{"compound": "Al4N3P", "space_group": "Cm", "system": "+1.5% shear strain between [010] and [100]", "method": "GGA-PBEsol", "remark": "without LO-TO splitting", "highest optical phonon frequency at Γ [cm⁻¹]": 641}